Calculated properties

crystal	space group	theory	net magnetic moment [μB/atom]
TaVPd10	C2/m	DFT (PBEsol)	0.08
LiTl2TiCl6	R-3, No. 148	r2SCAN+rVV10	0.10